Simulation summary

DFT-PBEsol gives the (110) surface of cubic Ni2AgSn in Fm-3m (6.5 Å film) a calculated band gap of 0.0 eV.